Computed values

r²SCAN+rVV10 run on (101)-oriented alpha-cristobalite SiO₂ with 4.9 Q3 Si-OH surface sites per nm², band of the antisymmetric deformation of CH3 bonded to N (mixed with the antisymmetric deformation of CH3 bonded to C; scissor of CH2 bonded to C and N; 7 modes per cell) at the reacting site after the step O-H* + Hf(NEtMe)4 → O-Hf(NEtMe)3* + HNEtMe, cell area 1.6 nm² (remark: such values missed their lab check in r2SCAN+rVV10; the product may have lower forms) finished: ω_harm (lowest mode of the band) = 1457 cm⁻¹, harmonic vibrational frequency of the band's highest mode = 1506 cm⁻¹
r²SCAN+rVV10 run on Si(001)-2×1 with all other surface sites capped by H, band of the rock of SiH3 bonded to Ge (2 modes per cell) at the reacting site after the step SiH3Cl(g) → SiH3* + Cl* (at neighbouring atoms of two dimers in one row (bare Ge and bare Ge)), cell area 2.4 nm² (remark: the product may have lower forms) finished: ω_harm (lowest mode of the band) = 507 cm⁻¹, harmonic vibrational frequency of the band's highest mode = 514 cm⁻¹